{"formula": "InGa2Al3Sb6", "sg": "P3m1", "case": "at 4 GPa", "xc": "r2SCAN meta-GGA", "lowest optical phonon frequency at Γ (imaginary shown as negative) [cm⁻¹]": 27.24}
{"formula": "hexagonal Zn4ScLa", "sg": "P6/mmm", "xc": "SevenNet-0 (machine-learned potential)", "lowest optical phonon frequency at Γ (imaginary shown as negative) [cm⁻¹]": 55.63}